Simulation summary

caesium tin bromide [R-3c] | r2SCAN+D3(BJ)-ATM | volume: 39 Å³ per atom
Y2AlSi2 [Immm], +1% biaxial strain in the (001) plane, other dimensions held | HISS | theoretical band gap: 0.0 eV
WSi3C4 [Amm2], -4.5% biaxial strain in the (001) plane, other dimensions held | HSE06 | theoretical band gap: 0.0 eV
GdGaO3 [R3c] | r2SCANh (remark: doubtful: the cell and its end members may not have kept one structure) | energy of mixing from Ga2O3 and Gd2O3 in the R-3c structure: -34.72 meV/atom